Calculated properties

Co1 Hf2 N2(001) slab (I4/mmm), 5.8 Å film by HSE06 (remark: doubtful) => spin polarization ratio near the Fermi energy 85.66 %